Calculated properties

| formula | space group | system | experiment | functional | remark | result |
|---|---|---|---|---|---|---|
| barium fluoride (110) (Fm-3m) deposited on scandium aluminate (001) (Pnma) | - | - | - | r²SCAN+rVV10 | - | interface separation energy 0.886 J/m²; d_min (film–substrate) 1.98 angstrom; interface dipole -2.88 eV |
| monoclinic O₆PbSr₂Ti | P2₁/c, monoclinic | - | - | r²SCAN | - | shear modulus μ 77 GPa; elastic modulus 198 GPa |
| SnF₃(111) (Fm-3m) deposited on KPrO₂(0001) (R-3m) | - | - | - | r²SCAN+rVV10 | - | interface separation energy 1.52 J/m²; d_min (film–substrate) 2.16 angstrom; interface dipole 3.93 eV |
| gallium arsenide (100) (F-43m)/alumina(100) (C2/m) interface | - | - | the interface of GaAs with Al2O3: valence band offset = 3.67 eV (GaAs's edge is the higher, film, HR-XPS core-level), conduction band offset = 2.09 eV (Al2O3's edge is the higher, (100) face, ALD film on S-passivated n-GaAs, XPS and energy loss) | r²SCAN+rVV10 with HSE06 band edges | - | valence band offset Ev(film) − Ev(substrate) 4.02 eV; conduction band offset Ec(film) − Ec(substrate) -1.31 eV |
| cobalt(100) (Fm-3m) deposited on boron suboxide (01-12) (R-3m) | - | - | - | r²SCAN+rVV10 | - | d_min (film–substrate) 1.98 angstrom; interface dipole -0.270 eV |
| P63/mcm Ti5Si3(10-10) on F-43m GaSb(110) | - | - | - | r²SCAN+rVV10 | this method failed a lab check: work of separation | interface separation energy 2.27 J/m² |
| trigonal Al₂BCuS₇Si | P3₁, trigonal | (0001)-oriented surface | - | r²SCAN | - | E_surf 0.31 J/m² |
| thallium(10-10)/monolayer platinum ditelluride junction | - | - | - | r²SCAN+rVV10 | - | unrelaxed work of adhesion 0.550 J/m²; interfacial spacing 2.74 angstrom; contact work function 3.66 eV; shift of the vacuum level caused by the 2D overlayer 0.811 eV |
| tetrairon nitride (100) (Pm-3m) deposited on calcium titanate (010) (Pnma) | - | - | - | r²SCAN+rVV10 | - | d_min (film–substrate) 1.86 angstrom; interface dipole -0.162 eV |
| P42/mnm MoO2(100) on Pnma CaZrO3(001) | - | - | - | r²SCAN+rVV10 | - | d_min (film–substrate) 1.81 angstrom; interface dipole 2.00 eV |
| calcium selenide (100) (Fm-3m)/BaHfN₂(001) (P4/nmm) interface | - | - | - | r²SCAN+rVV10 with HSE06 band edges | - | valence band offset Ev(film) − Ev(substrate) 0.0613 eV; conduction band offset Ec(film) − Ec(substrate) 0.766 eV |
| ErSi on In2AsP(110) | - | - | - | r²SCAN with HSE06 band edges | this method failed a lab check: a barrier's change between two contacts on one III–V crystal; this method failed a lab check: a barrier's change between two nitrides or other such compounds on Si or Ge; 4f levels left out | Ec − EF at the interface -0.456 eV; EF − Ev at the interface 1.21 eV |
| monolayer MoSe2 on TaS2 | - | - | - | r²SCAN+rVV10 | - | unrelaxed work of adhesion 0.367 J/m²; interfacial spacing 3.16 angstrom; contact work function 6.13 eV; shift of the vacuum level caused by the 2D overlayer -0.546 eV |
| Co3Ni5 | P2/m | (011) surface | - | r²SCAN | - | E_surf 2.57 J/m² |
| zirconium dihydride (101) (I4/mmm)/indium fluoride (0001) (R-3c) contact, coincidence cell 2 | - | - | - | r²SCAN+rVV10 with HSE06 band edges | this method failed a lab check: a barrier's change between two metals on one substrate | Ec − EF at the interface 0.207 eV; EF − Ev at the interface 6.23 eV |
| ruthenium dioxide (110) (P4₂/mnm) deposited on dimolybdenum nitride (001) (I4₁/amd) | - | - | - | r²SCAN+rVV10 | - | interface separation energy 3.17 J/m²; d_min (film–substrate) 2.04 angstrom; contact potential Vc 2.00 eV |
| zinc telluride (110) (F-43m) deposited on RbNdSe₂(10-14) (R-3m) | - | - | - | r²SCAN+rVV10 | - | interface separation energy 0.402 J/m²; d_min (film–substrate) 2.52 angstrom; interface dipole 1.14 eV |
| tetragonal Hf₂N₃Ta₄ | P4₂/mnm, tetragonal | (101)-oriented surface | - | r²SCAN | - | work function Φ 3.45 eV |
| Be3ZnGe4As8 | P-4 | - | - | G0W0 with spin-orbit coupling | - | calculated electronic band gap 1.41 eV |
| trigonal O₄Y₂ | P31m, trigonal | - | - | r²SCAN | - | heat of formation -3.19 eV/atom |
| Pm-3m KTaO3(100) on Pnma CaSnO3(010) | - | - | - | r²SCAN+rVV10 | - | interface separation energy 1.15 J/m²; d_min (film–substrate) 2.11 angstrom; interface dipole -2.62 eV |
| In0.375Ga0.625As/In0.125Al0.3125Ga0.5625As on In0.25Ga0.75As(001) | - | - | - | HSE06 + spin-orbit coupling | - | conduction band offset Ec(second layer) − Ec(first layer) 0.463 eV; valence band offset Ev(first layer) − Ev(second layer) 0.184 eV; calculated band gap of the first layer 0.770 eV; calculated band gap of the second layer 1.42 eV |
| Sr₃Ti₂O₇(001) (I4/mmm)/Cu₂HgSiTe₄(001) (I-42m) interface | - | - | - | r²SCAN+rVV10 with HSE06 band edges | - | valence band offset Ev(film) − Ev(substrate) -1.89 eV; conduction band offset Ec(film) − Ec(substrate) 0.865 eV |
| Fm-3m CaF2(110) on Cmcm CaPtO3(110) | - | - | - | r²SCAN+rVV10 | - | interface separation energy 1.11 J/m²; d_min (film–substrate) 2.35 angstrom; interface dipole -0.998 eV |
| Fm-3m LiCl(100) on R-3m RbLaSe2(11-20) | - | - | - | r²SCAN+rVV10 | - | interface separation energy 0.438 J/m²; d_min (film–substrate) 2.47 angstrom; interface dipole 0.240 eV |
| P63/mmc MoS2(0001) on Pmc21 AlGaN2(100) [wurtzite (11-20)] | - | - | - | r²SCAN+rVV10 | - | interface separation energy 0.381 J/m²; d_min (film–substrate) 2.99 angstrom; interface dipole -0.177 eV |
| nickel arsenide (10-10) (P6₃/mmc) deposited on sodium chloride (100) (Fm-3m) | - | - | - | r²SCAN+rVV10 | - | d_min (film–substrate) 3.16 angstrom; interface dipole 0.248 eV |
| GaN/In0.125Al0.875N on In0.125Al0.875N(10−10) | - | - | - | HSE06 + spin-orbit coupling | this method failed a lab check: barrier for holes | valence band offset Ev(first layer) − Ev(second layer) 0.546 eV |
| P63/mmc NbSe2(0001) on I4/mmm ZrAl3(001) | - | - | - | r²SCAN+rVV10 | - | interface separation energy 1.54 J/m²; d_min (film–substrate) 2.67 angstrom; contact potential Vc 1.55 eV |
| hafnium oxide (11-1) (P2₁/c) deposited on Rb₂PtS₂(013) (Immm) | - | - | - | r²SCAN+rVV10 | - | interface separation energy 0.854 J/m²; d_min (film–substrate) 2.67 angstrom; interface dipole 1.42 eV |
| orthorhombic Ga₃Lu₂N₃Ti₄ | Cmcm, orthorhombic | - | - | PBEsol | - | compression modulus 147 GPa |
| magnesium oxide (100) (Fm-3m) deposited on potassium fluoride (100) (Fm-3m) | - | - | - | r²SCAN+rVV10 | - | interface separation energy 0.329 J/m²; d_min (film–substrate) 2.15 angstrom; interface dipole 1.47 eV |